First-principles data

- tetragonal TaNbRu3Co3 in P-4m2, Ir substitutional on Ru (next to 4 Co, 4 Nb and 4 Ru), 8.33% Ir-doped: r²SCAN a-axis length 3.767 Å, cell parameter along the c axis 7.451 Å, average distance from the impurity site to the 12 nearest atoms 2.683 Å, volumetric strain based on volume per atom 0.103 %
- monoclinic La3Co7Ga2 in C2/m, Si substitutional on Ga, on 1 of 6 sublattice sites: GGA-PBEsol a-axis length 9.019 Å, unit-cell parameter b 5.207 Å, cell parameter along the c axis 8.233 Å, average distance from the impurity site to the 6 nearest atoms 2.337 Å, volumetric strain based on volume per atom -0.283 %
- fergusonite YNbO4 in C2/c, In substituting for Y, 1 in 4: GGA-PBEsol a-axis length 6.991 Å, unit-cell parameter b 10.89 Å, cell parameter along the c axis 5.040 Å, average distance from the impurity site to the 8 nearest atoms 2.302 Å, volumetric strain based on volume per atom -1.227 %
- monoclinic MgSc2TaN4 in P2/m: r²SCAN a-axis length 5.397 Å, unit-cell parameter b 3.125 Å, cell parameter along the c axis 5.409 Å
- monoclinic CsBe2I5 in C2, Te substitutional on I (site 1 of 3), on 1 of 20 sublattice sites: HSE a-axis length 12.18 Å, unit-cell parameter b 6.270 Å, cell parameter along the c axis 8.535 Å, average distance from the impurity site to the 2 nearest atoms 2.415 Å, volumetric strain based on volume per atom 0.603 %
- tetragonal Ta3Mo2 in I4/mmm: r²SCAN a-axis length 3.232 Å, cell parameter along the c axis 16.16 Å
- Cs3SbTe3 in R3m: HSE a-axis length 12.38 Å, cell parameter along the c axis 7.801 Å, ρ 4.346 g/cm3, average nearest-neighbour interatomic distance 3.225 Å, mean interatomic distance between antimony and its 3 nearest neighbouring atoms 2.774 Å
- ordered Sr1.5Ca0.5Zn, slab model of the (110) surface, thickness: approx. 8 Å: GGA-PBEsol a-axis length 5.416 Å, unit-cell parameter b 13.77 Å, average nearest-neighbour interatomic distance 3.182 Å, thickness between the outermost atoms 5.627 Å
- Co6Hf2ZrSi6 in C2/m: r²SCAN a-axis length 14.19 Å, unit-cell parameter b 5.240 Å, cell parameter along the c axis 5.454 Å
- rhombohedral Ti2TaNbC3 in R3m: r²SCAN a-axis length 3.119 Å, cell parameter along the c axis 29.74 Å, ρ 8.065 g/cm3, average nearest-neighbour interatomic distance 2.149 Å, shortest interatomic contact 2.116 Å
- tetragonal ScAsTe in P4/nmm: r²SCAN a-axis length 3.910 Å, cell parameter along the c axis 8.770 Å
- tetragonal Ba3Mg2Zn in P4/mmm, Ga substitutional on Zn, on 1 of 4 sublattice sites: r²SCAN a-axis length 4.191 Å, cell parameter along the c axis 13.31 Å, average distance from the impurity site to the 8 nearest atoms 3.530 Å, volumetric strain based on volume per atom -0.008 %